Simulation summary

gaseous Ir(MeCp)(C2H4), name: (ethylene)(methylcyclopentadienyl)iridium / G0W0@ωB97X-D3(BJ)//ωB97X-D3(BJ) (remark: not checked against measurements) / binding energy of occupied level 19 (counted from the highest, with levels of like energy grouped): 24.2 eV / binding energy of occupied level 20 (counted from the highest, with levels of like energy grouped): 27.4 eV
gaseous GaMePh, name: methyl(phenyl)gallium / G0W0@ωB97X-D3(BJ)//ωB97X-D3(BJ) (remark: not checked against measurements) / binding energy of occupied level 19 (counted from the highest, with levels of like energy grouped): 26.2 eV
gaseous RhCp(cod), name: (1,5-cyclooctadiene)(cyclopentadienyl)rhodium / G0W0@ωB97X-D3(BJ)//ωB97X-D3(BJ) (remark: not checked against measurements) / binding energy of occupied level 19 (counted from the highest, with levels of like energy grouped): 16.2 eV / binding energy of occupied level 20 (counted from the highest, with levels of like energy grouped): 16.9 eV / binding energy of occupied level 21 (counted from the highest, with levels of like energy grouped): 17.4 eV / binding energy of occupied level 22 (counted from the highest, with levels of like energy grouped): 17.8 eV / binding energy of occupied level 23 (counted from the highest, with levels of like energy grouped): 19.2 eV / binding energy of occupied level 24 (counted from the highest, with levels of like energy grouped): 21.1 eV
gaseous WF4(OH), name: tetrafluoro(hydroxo)tungsten / G0W0@ωB97X-D3(BJ)//ωB97X-D3(BJ) (remark: not checked against measurements) / binding energy of occupied level 19 (counted from the highest, with levels of like energy grouped): 37.9 eV
gaseous IrCp(C4H6), name: (butadiene)(cyclopentadienyl)iridium / G0W0@ωB97X-D3(BJ)//ωB97X-D3(BJ) (remark: not checked against measurements) / binding energy of occupied level 19 (counted from the highest, with levels of like energy grouped): 20.3 eV / binding energy of occupied level 20 (counted from the highest, with levels of like energy grouped): 22.6 eV / binding energy of occupied level 21 (counted from the highest, with levels of like energy grouped): 25.4 eV / binding energy of occupied level 22 (counted from the highest, with levels of like energy grouped): 27.3 eV
gaseous HfCl3(NEt2), name: trichloro(diethylamido)hafnium / G0W0@ωB97X-D3(BJ)//ωB97X-D3(BJ) (remark: not checked against measurements) / binding energy of occupied level 19 (counted from the highest, with levels of like energy grouped): 24.9 eV / binding energy of occupied level 20 (counted from the highest, with levels of like energy grouped): 27.9 eV
gaseous SiF2(OSiMe3), name: difluoro(trimethylsiloxo)silicon / G0W0@ωB97X-D3(BJ)//ωB97X-D3(BJ) (remark: not checked against measurements) / binding energy of occupied level 19 (counted from the highest, with levels of like energy grouped): 19.7 eV / binding energy of occupied level 20 (counted from the highest, with levels of like energy grouped): 22.4 eV / binding energy of occupied level 21 (counted from the highest, with levels of like energy grouped): 23.4 eV / binding energy of occupied level 22 (counted from the highest, with levels of like energy grouped): 31.1 eV / binding energy of occupied level 23 (counted from the highest, with levels of like energy grouped): 37.2 eV / binding energy of occupied level 24 (counted from the highest, with levels of like energy grouped): 37.7 eV